compound  symmetry  case  method  remark  result
In5GaNAs5  No. 8  -  MACE-MPA-0 (machine-learned potential)  -  lowest zone-center optical phonon frequency (negative if imaginary) 45.25 cm-1
SiGe  P63/mmc  -  PET-OMAD-S (machine-learned potential)  -  cell volume per atom 21.2 Å3/atom
HfZrMo4N6  No. 12  -  DFT-PBEsol  -  density of states N(E) averaged over approximately EF ± 0.4 eV 0.496 states/eV per atom
MgRuP2  R3m  at 1 GPa  PET-OMAD-S (machine-learned potential)  -  cell volume per atom 19.9 Å3/atom
Sn5C3Ge2  No. 160  -  PET-OMAD-S (machine-learned potential)  -  single-crystal elastic constant C11 104.0 GPa; single-crystal elastic constant C12 49.20 GPa; single-crystal elastic constant C13 31.87 GPa; single-crystal elastic constant C33 101.7 GPa; single-crystal elastic constant C44 -16.32 GPa
delta′-Ti2N  No. 141  -  optB88-vdW  -  calculated bandgap 0.00 eV
B2 TiRu  -  -  DFT-PBE  -  density of states N(E) averaged over approximately EF ± 0.2 eV 0.268 states/eV per atom; average electron speed at the Fermi level 6.557 10⁵ m/s
TaAg  No. 65  in the WAg lattice  RPBE  -  density of states N(E) averaged over approximately EF ± 0.2 eV 0.682 states/eV per atom; average electron speed at the Fermi level 5.796 10⁵ m/s
Sn3SiO8  No. 65  +3% uniaxial deformation along [001], cell otherwise fixed  PW91  doubtful: the gap is so narrow that the bands may be crossed or inverted  calculated bandgap 0.03 eV
K2BiAsSnS6  No. 143  +3% biaxial strain in (0001), no Poisson relaxation  HSE06@PBE  -  calculated bandgap 1.64 eV
cubic perovskite CsCaF3  Pm-3m  -1% biaxial strain in the (001) plane  PBE0@PBE  -  calculated smallest valence-to-conduction band gap at the same k-point 10.31 eV
BaSrNI  R3m  -  GLLB-SC  -  conduction-band effective mass 0.53 m₀